PET-OMat-S (machine-learned potential) run on tetragonal C1 La1 Ru2 Zn2 [P4/mmm, no. 123] finished: lowest optical phonon frequency at Γ (imaginary shown as negative) = 96.63 cm^-1
PET-OMat-S (machine-learned potential) run on Ni2Se3 [R-3] (remark: without LO-TO splitting) finished: highest phonon wavenumber at q = 0 (without LO–TO splitting) = 239 cm^-1